According to DFT-LDA, V_Sc (q = 0) in Sc4BiSb2 (I-42d, #122) (28-site supercell) has a DOS within ~0.4 eV of EF of 0.906 states/eV per atom. According to DFT (PBEsol), the CeAgGe (11-20) surface (P6_3mc, #186) (9.0 Å thick film) has a surface energy of 1.30 J/m2.